Computed values

Within LAK on r2SCAN geometries, α-phase Ga₂O₃ (space group R-3c) with 3.12% of the Ga atoms replaced by Ti (1.3×10²¹ cm⁻³) (neutral-dopant supercell, cell held at the pristine r2SCAN lattice, point symmetry 1 at the site, spin-orbit coupling omitted) (remark: not checked against measurements; another form is close in energy, and other methods may prefer it) is found to have a lowest maj.-spin Ti d-level centroid in the CB, E − E_VBM of 4.96 eV, a lower band edge of the lowest majority-channel Ti d resonance in the conduction band with respect to the VBM of 4.86 eV, a top of the lowest Ti d level for majority spin inside the conduction band, VBM-referenced of 5.04 eV, an electron filling of the lowest-lying majority-spin titanium d level within the conduction band of 0.0 % and a Ti-projected weight of the lowest spin-majority Ti d state in the conduction band of 81 %.